| crystal | case | functional | remark | shortest bond from adsorbate Si to surface Ni [Å] | shortest bond from adsorbate H to surface Ni [Å] | longest Si-H bond length within the adsorbate [Å] | longest Si-Si bond length within the adsorbate [Å] |
|---|---|---|---|---|---|---|---|
| Si3H8 on nickel-terminated δ-Ni2Si(100) (axes b < a < c) with a pre-existing CO coverage of 5.7 per nm² | supercell area of 1.05 nm² | rev-vdW-DF2 | the layer rearranges into a higher form than its reference, and a lower one may exist; it may split as it lands | 2.28 | 1.55 | 1.77 | 2.35 |